DFT results

Calculations on MgWRh₂ (P4/mmm) with DFT-r2SCAN yield an atomic volume of 14.8 Å³/atom. With DFT-r2SCAN, we obtain for Zr₄PdAs (P4/mcc) an interband contribution to ε2 at 3 eV of 12 and an interband contribution to ε2 at 5 eV of 9.1. With DFT-r2SCAN, we obtain for Am₂O₂Br (C2/m) a single-crystal elastic constant C46 of 4.4 GPa. With DFT-r2SCAN, we obtain for PdIrTe3 (Cmc21) a bare intraband plasma frequency ħω_p of 3.09 eV, a lowest bare plasma energy over all polarisations of 2.80 eV, a lowest plasmon energy of 18.24 eV, a percentage of solar radiation absorbed by an opaque slab of 49 %, a VLT (10 nm film) of 29 % and a hyperbolic bandwidth of 0.00 eV.